Computed values

According to HSE06 on r²SCAN geometries, an O atom (bonded to 1 In and 2 Ga; to 2 In and 2 Ga without the defect; 3.05 Å from the defect) at an O vacancy holding one H (charge +1; as H on metal; the missing O was bonded to 2 In and 1 Ga; nearest metals Ga at 1.8 Å, In at 2.1 Å, In at 2.6 Å, In at 3.2 Å and In at 3.7 Å) in a-InGaZnO (In:Ga:Zn = 3:1:1) (remark: such values missed their lab check; a learned potential made the glass) has a C_Q (e²qQ/h) of ¹⁷O of 5.13 MHz.

According to HSE06 on r²SCAN geometries, an O atom (bonded to 3 In and 1 Ga; 3.71 Å from the defect) at an O vacancy holding one H (charge -1; as H on metal; the missing O was bonded to 2 In and 1 Ga; nearest metals Ga at 1.8 Å, In at 2.0 Å, In at 2.4 Å, In at 3.4 Å and In at 3.5 Å) in a-In-Ga-O (cation ratio In:Ga = 2:1) (remark: such values missed their lab check; a learned potential made the glass; it may ionize in a larger cell; metals trap two of the electrons, and in HSE06 such forms are almost never as stable as charge +1; includes a lasting rearrangement of the glass; the sign means little, as η is near 1) has a C_Q (e²qQ/h) of ¹⁷O of -0.96 MHz.

According to HSE06 on r²SCAN geometries, an O atom (bonded to 3 Ga; 2.67 Å from the defect) at interstitial H (charge +1; as a hydroxyl; nearest metals Ga at 2.3 Å, In at 2.8 Å, Ga at 3.0 Å, Zn at 3.1 Å and Ga at 3.2 Å) in a-InGaZnO (In:Ga:Zn = 1:4:1) (remark: such values missed their lab check; a learned potential made the glass; includes a lasting rearrangement of the glass) has a C_Q (e²qQ/h) of ¹⁷O of 5.93 MHz.

At the HSE06 on r²SCAN geometries level, an O atom (bonded to 4 In; 3.79 Å from the defect) at an O vacancy (charge +2; the missing O was bonded to 3 In; nearest metals In at 2.4 Å, In at 2.6 Å, In at 2.8 Å, In at 2.8 Å and Ga at 2.9 Å) in amorphous In-Ga oxide (In:Ga = 3:1) (remark: such values missed their lab check; a learned potential made the glass) shows a C_Q (e²qQ/h) of ¹⁷O of 3.24 MHz.

At the LAK on r²SCAN geometries level, an O atom (bonded to 2 In and 2 Zn at 2.00 to 2.18 Å) in a-In-Zn-O (cation ratio In:Zn = 1:2) (pristine, quenched model 6) (remark: such values missed their lab check; a learned potential made the glass) shows a C_Q (e²qQ/h) of ¹⁷O of -3.14 MHz.

At the LAK on r²SCAN geometries level, an O atom (bonded to 4 In; 2.87 Å from the defect) at an O vacancy (charge +2; the missing O was bonded to 3 In; nearest metals In at 2.3 Å, In at 2.5 Å, In at 2.8 Å, In at 3.2 Å and In at 3.2 Å) in a-In-Zn-O (cation ratio In:Zn = 5:1) (remark: such values missed their lab check; a learned potential made the glass) shows a C_Q (e²qQ/h) of ¹⁷O of 2.15 MHz.

At the HSE06 on r²SCAN geometries level, an O atom (bonded to 2 In and 2 Zn; 3.21 Å from the defect) at an O vacancy (charge +2; the missing O was bonded to 4 In; nearest metals In at 2.6 Å, In at 2.7 Å, In at 2.7 Å, In at 2.8 Å and Zn at 3.4 Å) in a-In-Zn-O (cation ratio In:Zn = 1:1) (remark: such values missed their lab check; a learned potential made the glass; includes a lasting rearrangement of the glass) shows a C_Q (e²qQ/h) of ¹⁷O of -2.64 MHz.

At the LAK on r²SCAN geometries level, an O atom (bonded to 3 In; 3.52 Å from the defect) at an O vacancy with one H 4.2 Å away (charge -1; as H on metal; the missing O was bonded to 2 In and 1 Zn; the metals nearest to the vacant site are In at 1.6 Å, In at 1.8 Å, Zn at 2.2 Å, Zn at 2.6 Å and In at 3.4 Å) in amorphous InGaZnO4 of low density (5.24 g/cm³) (remark: such values missed their lab check; a learned potential made the glass; metals trap two of the electrons, and in HSE06 such forms are almost never as stable as charge +1; the sign means little, as η is near 1) shows a C_Q (e²qQ/h) of ¹⁷O of 1.73 MHz.

At the r2SCAN level, an O atom (bonded to 2 In and 2 Zn; 4.00 Å from the defect) at an O vacancy (charge 0; the missing O was bonded to 1 In and 2 Zn; nearest metals Zn at 1.7 Å, In at 1.8 Å, Zn at 2.4 Å, In at 3.5 Å and In at 3.5 Å) in a-In-Zn-O (cation ratio In:Zn = 2:1) (remark: such values missed their lab check; a learned potential made the glass; includes a lasting rearrangement of the glass) shows a C_Q (e²qQ/h) of ¹⁷O of -1.92 MHz and an electric field gradient asymmetry parameter of 0.61.

At the LAK on r²SCAN geometries level, an O atom (bonded to 4 In; to 3 In without the defect; 3.18 Å from the defect) at an O vacancy (charge 0; the missing O was bonded to 4 In; nearest metals In at 1.9 Å, In at 2.2 Å, In at 2.3 Å, In at 2.7 Å and In at 3.9 Å) in a-InGaZnO (In:Ga:Zn = 4:1:1) (remark: such values missed their lab check; a learned potential made the glass) shows a C_Q (e²qQ/h) of ¹⁷O of 2.69 MHz.

At the LAK on r²SCAN geometries level, an O atom (bonded to 2 Ga and 2 Zn; 3.33 Å from the defect) at an O vacancy holding two H (charge +2; as one H on metal and a hydroxyl; the missing O was bonded to 2 Ga and 1 Zn; nearest metals Ga at 1.9 Å, Ga at 1.9 Å, Ga at 3.5 Å, Zn at 3.8 Å and Ga at 3.8 Å) in a-Ga-Zn-O (cation ratio Ga:Zn = 1:1) (remark: such values missed their lab check; a learned potential made the glass; includes a lasting rearrangement of the glass) shows a C_Q (e²qQ/h) of ¹⁷O of -3.86 MHz.

According to LAK on r²SCAN geometries, an O atom (bonded to 1 Ga and 3 Zn; 3.60 Å from the defect) at an O vacancy holding one H (charge -1; as H on metal; the missing O was bonded to 4 Zn; nearest metals Zn at 1.6 Å, Zn at 1.8 Å, Zn at 2.1 Å, Zn at 2.3 Å and Zn at 3.1 Å) in a-Ga-Zn-O (cation ratio Ga:Zn = 1:5) (remark: such values missed their lab check; a learned potential made the glass; it may ionize in a larger cell; metals trap two of the electrons, and in HSE06 such forms are almost never as stable as charge +1) has a C_Q (e²qQ/h) of ¹⁷O of 3.46 MHz.

According to HSE06 on r²SCAN geometries, an O atom (bonded to 1 In and 2 Ga; 3.69 Å from the defect) at an O vacancy (charge +2; the missing O was bonded to 4 Ga; nearest metals Ga at 2.1 Å, Ga at 2.3 Å, Ga at 2.4 Å, Ga at 2.7 Å and Ga at 3.1 Å) in a-In-Ga-O (cation ratio In:Ga = 1:5) (remark: such values missed their lab check; a learned potential made the glass; includes a lasting rearrangement of the glass) has a C_Q (e²qQ/h) of ¹⁷O of 6.17 MHz.

According to HSE06 on r²SCAN geometries, an O atom (bonded to 3 Ga; 3.26 Å from the defect) at interstitial H (charge -1; as a hydroxyl; nearest metals Ga at 2.4 Å, Ga at 2.4 Å, Ga at 2.6 Å, Ga at 2.6 Å and Ga at 2.6 Å) in amorphous Ga2O3 (remark: such values missed their lab check; a learned potential made the glass; metals trap two of the electrons; includes a lasting rearrangement of the glass) has a C_Q (e²qQ/h) of ¹⁷O of 5.39 MHz.

According to r2SCAN, an O atom (bonded to 1 Ga and 3 Zn; 3.24 Å from the defect) at interstitial H (charge +1; as a hydroxyl; nearest metals Ga at 2.2 Å, Ga at 2.4 Å, Zn at 2.5 Å, Zn at 2.7 Å and Zn at 2.9 Å) in a-Ga-Zn-O (cation ratio Ga:Zn = 1:2) (remark: such values missed their lab check; a learned potential made the glass) has a C_Q (e²qQ/h) of ¹⁷O of -3.58 MHz and an electric field gradient asymmetry parameter of 0.60.

According to HSE06 on r²SCAN geometries, an O atom (bonded to 1 In and 3 Zn; 3.98 Å from the defect) at interstitial H (charge +1; as a hydroxyl; nearest metals In at 2.6 Å, In at 2.6 Å, Ga at 2.6 Å, Ga at 2.7 Å and In at 3.0 Å) in a-InGaZnO (In:Ga:Zn = 3:2:1) (remark: such values missed their lab check; a learned potential made the glass) has a C_Q (e²qQ/h) of ¹⁷O of -1.98 MHz.

At the HSE06 on r²SCAN geometries level, an O atom (bonded to 3 In and 1 Ga; 2.87 Å from the defect) at interstitial H (charge -1; as a hydroxyl; nearest metals In at 2.5 Å, In at 2.5 Å, In at 2.6 Å, In at 2.8 Å and Ga at 3.0 Å) in a-In-Ga-O (cation ratio In:Ga = 1:1) (remark: such values missed their lab check; a learned potential made the glass; metals trap two of the electrons, and in HSE06 such forms are almost never as stable as charge +1; includes a lasting rearrangement of the glass) shows a C_Q (e²qQ/h) of ¹⁷O of -2.74 MHz.

At the r²SCAN with semicore states level, an O atom (bonded to 3 Ga at 1.89 to 1.92 Å) in a-Ga-Zn-O (cation ratio Ga:Zn = 2:1) (pristine, quenched model 3) (remark: such values missed their lab check; a learned potential made the glass) shows a C_Q (e²qQ/h) of ¹⁷O of 5.96 MHz.

At the LAK on r²SCAN geometries level, an O atom (bonded to 3 Ga; 2.84 Å from the defect) at interstitial H (charge -1; as H on metal; nearest metals Ga at 1.7 Å, In at 2.2 Å, Ga at 2.8 Å, Zn at 2.9 Å and In at 3.0 Å) in a-InGaZnO (In:Ga:Zn = 2:3:1) (remark: such values missed their lab check; a learned potential made the glass; usually not the lowest form at this charge; includes a lasting rearrangement of the glass) shows a C_Q (e²qQ/h) of ¹⁷O of 4.79 MHz.

At the r2SCAN level, an O atom (bonded to 3 Ga; 3.58 Å from the defect) at an O vacancy (charge +2; the missing O was bonded to 1 In, 1 Ga and 1 Zn; nearest metals Zn at 2.5 Å, In at 2.8 Å, Ga at 2.9 Å, Ga at 3.2 Å and Zn at 3.3 Å) in a-InGaZnO (In:Ga:Zn = 1:2:1) (remark: such values missed their lab check; a learned potential made the glass) shows a C_Q (e²qQ/h) of ¹⁷O of 5.09 MHz and an electric field gradient asymmetry parameter of 0.72.

According to LAK on r²SCAN geometries, an O atom (bonded to 1 In and 3 Zn; to 2 In and 2 Zn without the defect; 2.88 Å from the defect) at an O vacancy holding one H (charge -1; as H on metal; the missing O was bonded to 4 Zn; nearest metals Zn at 1.8 Å, Zn at 1.9 Å, Zn at 2.1 Å, Zn at 2.1 Å and Ga at 3.5 Å) in a-InGaZnO (In:Ga:Zn = 5:1:6) (remark: such values missed their lab check; a learned potential made the glass; it may ionize in a larger cell; metals trap two of the electrons, and in HSE06 such forms are almost never as stable as charge +1) has a C_Q (e²qQ/h) of ¹⁷O of 3.12 MHz.

At the HSE06 on r²SCAN geometries level, an O atom (of a hydroxyl; neighbours Zn at 2.01 Å (which has 5 O), Ga at 2.06 Å (6 O); H at 0.967 Å; 0.97 Å from the defect) at interstitial H (charge -1; as a hydroxyl; nearest metals Zn at 2.5 Å, Ga at 2.5 Å, Zn at 2.5 Å, Ga at 2.7 Å and Zn at 3.0 Å) in a-InGaZnO (In:Ga:Zn = 1:3:6) (remark: such values missed their lab check; a learned potential made the glass; metals trap two of the electrons, and in HSE06 such forms are almost never as stable as charge +1; includes a lasting rearrangement of the glass) shows a C_Q (e²qQ/h) of ¹⁷O of -6.91 MHz and an electric field gradient asymmetry parameter of 0.82.

According to HSE06 on r²SCAN geometries, an O atom (bonded to 1 In and 2 Ga; 2.56 Å from the defect) at an O vacancy (charge +2; the missing O was bonded to 4 In; nearest metals In at 2.3 Å, In at 2.4 Å, In at 2.5 Å, In at 2.6 Å and Ga at 3.5 Å) in a-InGaZnO (In:Ga:Zn = 3:1:2) (remark: such values missed their lab check; a learned potential made the glass) has a C_Q (e²qQ/h) of ¹⁷O of 6.16 MHz.

According to HSE06 on r²SCAN geometries, an O atom (bonded to 1 In, 1 Ga and 1 Zn; 3.13 Å from the defect) at an O vacancy holding one H (charge -1; as H on metal; the missing O was bonded to 1 In, 1 Ga and 2 Zn; nearest metals Ga at 1.9 Å, Zn at 2.1 Å, In at 2.4 Å, Zn at 2.6 Å and In at 3.3 Å) in amorphous In-Ga-Zn oxide (In:Ga:Zn = 1:1:4) (remark: such values missed their lab check; a learned potential made the glass; it may ionize in a larger cell; metals trap two of the electrons, and in HSE06 such forms are almost never as stable as charge +1) has a C_Q (e²qQ/h) of ¹⁷O of 5.13 MHz.

According to LAK on r²SCAN geometries, an O atom (bonded to 3 Ga; 3.91 Å from the defect) at interstitial H (charge -1; as H on metal; nearest metals Ga at 1.7 Å, Zn at 1.7 Å, Ga at 3.0 Å, Ga at 3.1 Å and Ga at 3.2 Å) in a-Ga-Zn-O (cation ratio Ga:Zn = 5:1) (remark: such values missed their lab check; a learned potential made the glass; usually not the lowest form at this charge; includes a lasting rearrangement of the glass) has a C_Q (e²qQ/h) of ¹⁷O of 4.47 MHz.

At the r2SCAN level, an O atom (bonded to 4 Zn; 3.49 Å from the defect) at an O vacancy (charge 0; the missing O was bonded to 1 In and 3 Zn; nearest metals Zn at 1.5 Å, Zn at 2.0 Å, Zn at 2.4 Å, In at 2.5 Å and Zn at 3.1 Å) in amorphous In-Zn oxide (In:Zn = 1:5) (remark: such values missed their lab check; a learned potential made the glass) shows a C_Q (e²qQ/h) of ¹⁷O of -2.20 MHz and an electric field gradient asymmetry parameter of 0.06.

According to HSE06 on r²SCAN geometries, an O atom (bonded to 1 Ga and 3 Zn; 3.95 Å from the defect) at an O vacancy holding one H (charge +1; as H on metal; the missing O was bonded to 2 Ga and 1 Zn; nearest metals Ga at 1.8 Å, Zn at 2.0 Å, Ga at 2.8 Å, Zn at 3.3 Å and Ga at 3.5 Å) in a-InGaZnO (In:Ga:Zn = 1:3:2) (remark: such values missed their lab check; a learned potential made the glass; includes a lasting rearrangement of the glass) has a C_Q (e²qQ/h) of ¹⁷O of -1.91 MHz.

According to r2SCAN, an O atom (bonded to 1 In and 2 Ga; 2.26 Å from the defect) at interstitial H (charge -1; as a hydroxyl; nearest metals Ga at 2.4 Å, In at 2.8 Å, Ga at 2.9 Å, Ga at 3.1 Å and Ga at 3.4 Å) in a-In-Ga-O (cation ratio In:Ga = 1:2) (remark: such values missed their lab check; a learned potential made the glass; metals trap two of the electrons, and in HSE06 such forms are almost never as stable as charge +1) has a C_Q (e²qQ/h) of ¹⁷O of 5.25 MHz and an electric field gradient asymmetry parameter of 0.58.

At the HSE06 on r²SCAN geometries level, an O atom (neighbours In at 2.07 Å (which has 5 O), In at 2.18 Å (6 O), In at 2.18 Å (6 O); 1.93 Å from the defect) at an O vacancy (charge +2; the missing O was bonded to 4 In; nearest metals In at 2.1 Å, In at 2.2 Å, In at 2.5 Å, In at 2.7 Å and In at 3.0 Å) in a-InGaZnO (In:Ga:Zn = 10:1:1) (remark: such values missed their lab check; a learned potential made the glass; includes a lasting rearrangement of the glass) shows a C_Q (e²qQ/h) of ¹⁷O of 4.57 MHz and an electric field gradient asymmetry parameter of 0.39.

According to r2SCAN, an O atom (bonded to 2 In and 2 Zn; 2.95 Å from the defect) at interstitial H (charge -1; as H on metal; nearest metals In at 1.8 Å, In at 1.9 Å, Zn at 2.7 Å, Zn at 3.4 Å and In at 3.4 Å) in a-InGaZnO (In:Ga:Zn = 5:1:3) (remark: such values missed their lab check; a learned potential made the glass; usually not the lowest form at this charge; includes a lasting rearrangement of the glass; the sign means little, as η is near 1) has a C_Q (e²qQ/h) of ¹⁷O of 1.82 MHz and an electric field gradient asymmetry parameter of 0.97.